Computed values

r2SCAN run on CaPt (space group #221) finished: magnetic moment = 0.00 Bohr magnetons per atom